Formula & Theory & Remark & σ of ε(+1/-1) over sites [eV] \\
\hline
Cl-for-O substitution in amorphous In-Zn oxide with 1 In to every 1 Zn & HISS & a learned potential made the glass; not checked against measurements; some sites trap no further electrons; some of its traps are shallow in r2SCAN, and may ionise in a larger cell & 0.28 \\